Calculations on Cs3Sc2PaSe6 (C2/m) with r2SCAN+rVV10 yield a magnetic moment of 0.00 μB per atom.

Calculations on Mg₂MnWO₆ (P2₁/c, monoclinic) with r2SCAN+U yield a magnetic moment of 0.00 μB per atom.

Calculations on Mn₃Zn (P4/mmm, tetragonal) with r²SCAN yield a magnetic moment of 0.94 μB per atom.

Calculations on CaFeN₃ (Cmcm, orthorhombic) with r²SCAN yield a magnetic moment of 0.00 μB per atom.